crystal; space group; case; method; remark; result
Mg atom dissolved interstitially in amorphous TiB2; -; largest-void insertion with ionic relaxation, mean of the per-site values; r²SCAN; a learned potential made the glass; "Bader partial charge of magnesium at rest, not at the saddle point 1.61 e; Bader volume of Mg at its equilibrium site 5.4 Å^3; magnetic moment on Mg at its relaxed site 0 μ_B; equilibrium distance between Mg and the closest atom 2.27 Å"
cubic gallium(III) arsenide; -; Mg_Ga–Si_As pair, charge 0, atom: Mg with 3 As at 2.53 to 2.54 Å and 1 Si at 2.76 Å, part of the defect; r²SCAN; -; Mg Bader charge q (ground state) 1.50 e
β-gallia; C2/m; Mg_Ga–Ga_i pair, charge 0, on the Ga site with 6 O at 1.94 to 2.08 Å, atom: Mg with 6 O at 1.90 to 2.24 Å and 1 Ga at 2.56 Å, part of the defect; r²SCAN; -; Mg Bader charge q (ground state) 1.68 e
adsorbate-free Ir(111); -; "Mg atom (in C5H5Mg; bonded to 5 C, and to 3 Ir of the surface) of reacted MgCp2 (split into C5H5Mg (on Ir) and C5H5 (on Ir)), coverage 0.98 × 10¹⁴ cm⁻²"; r2SCAN on r2SCAN+rVV10 geometries; other products may be lower; "ground-state q_Bader(Mg) 1.57 e; Bader charge of Mg with the core hole (hole charge included) 1.62 e; ΔN_Bader of the adsorbate (core-hole state minus ground state, overestimates charge transfer) 0.91"
bare Mo(110); -; Mg atom (bonded to 4 C, and to 3 Mo of the surface) of intact adsorbed MgCp2, coverage 0.89 per nm²; r2SCAN on r2SCAN+rVV10 geometries; partly dissociated, with a bond stretched by over 18%; "ground-state q_Bader(Mg) 1.47 e; Bader charge of Mg with the core hole (hole charge included) 0.99 e; ΔN_Bader of the adsorbate (core-hole state minus ground state, overestimates charge transfer) 1.47"
dimolybdenum nitride; I4_1/amd; Mg_i; r²SCAN; -; "partial charge on magnesium from Bader analysis 1.57 e; magnetic moment on the Mg atom 0 μ_B; relaxation volume 18.9 Å^3; minimum Mg-N distance 2.20 Å; minimum Mg-Mo distance 2.34 Å"
zirconium monocarbide; Fm-3m; magnesium diffusing interstitially; r²SCAN; -; "QB(Mg, TS) from Bader charge analysis 1.53 e; m_Mg at the TS 0 μ_B; saddle-point relaxation volume 20.0 Å^3; d_min(Mg-C) at the TS 1.93 Å; d_min(Mg-Zr) at the TS 2.22 Å"